rev-vdW-DF2 gives the transition state of phosphorus in-diffusion at the (111) surface of palladium (1.7 P atoms/nm², between its most stable site up to 2.15 Å deep and that 2.15 to 4.3 Å deep) a frozen-host vibration frequency of the phosphorus atom for the softer of its two modes transverse to the path of 554 1/cm and a ν⊥(P) (higher of two modes perpendicular to the path, fixed host) of 555 1/cm.